Simulation summary

(010) Cu2TeS3 surface (#9), terminated by CuS over S, from the bulk band edges by HSE06 → electron affinity (EA) 3.69 eV